1. Y3Cu4Si2 (C2/m), (110) surface, 7.6 Å film: r²SCAN+SOC density of electronic states g(E) within roughly 0.2 eV on either side of the Fermi level 0.586 states/eV per atom
2. Al2CoPt6 (Fmmm): r²SCAN maximum local spin moment 2.054 μB
3. FeSi2 (P4/mmm), As substituting for Si, 1 in 16: HSE (remark: doubtful) net spin magnetization integrated over the cell 3.215 μB
4. AgNiCo3Nb (R3m): HSE density of electronic states g(E) within roughly 0.4 eV on either side of the Fermi level 0.505 states/eV per atom, spin polarisation in the vicinity of the Fermi level -36.48 %, maximum local spin moment 1.919 μB
5. WTiO5 (Cm), (010)-oriented surface, thickness t = 5.7 Å: HISS computed E_g^dir 4.407 eV
6. AlNi2Mo (P4/mmm): MACE-MPA-0 (machine-learned potential) frequency of the lowest Γ-point optical mode (negative values denote imaginary frequencies) 119.2 cm^-1
7. Al4Au8Ca (C2/m), aluminum-site indium (In_{Al}), 1/8 substitution: r²SCAN density of electronic states g(E) within roughly 0.4 eV on either side of the Fermi level 0.306 states/eV per atom
8. ordered Ga0.5Al0.5N (Pca2_1), (100)-oriented surface, thickness t = 10.9 Å: r²SCAN EA 3.3 eV
9. In2Ti2N (R-3m), (11-20)-oriented surface, thickness t = 6.2 Å: r²SCAN surface formation energy 1.3 J m-2
10. Ga5N2As2Sb (R3m), arsenic-site tin (Sn_{As}) (site 1 of 2), 1/8 substitution: r²SCAN+D3(BJ)-ATM substitution energy E_sub 1.8 eV
11. Au2YMg (P4/mmm): MS0 formation enthalpy -0.9 eV per atom
12. Cu2GeSeTe2 (Imm2): r²SCAN density of electronic states g(E) within roughly 0.2 eV on either side of the Fermi level 0.222 states/eV per atom
13. NaSeAsS (Cc), neutral vacancy on the arsenic sublattice (V_{As}), supercell size: 32 atoms: r²SCAN+D3(BJ)-ATM computed maximum gap around the Fermi energy 0.491 eV, computed HOMO-LUMO gap 0.491 eV
14. ZrWMo2S8 (P3m1), La substituting for Zr, 1 in 4: rVV10 density of electronic states g(E) within roughly 0.4 eV on either side of the Fermi level 0.129 states/eV per atom
15. Al2SiSe (I-42d), (110)-oriented surface, thickness t = 8.0 Å: HSE computed E_g^dir 1.491 eV
16. Al9CoMo2 (P1), neutral aluminum antisite on the molybdenum site (Al_{Mo}) (next to 9 Al and 3 Co), supercell size: 36 atoms, reference: pure elements: GGA-PBEsol ΔE_f 0.0 eV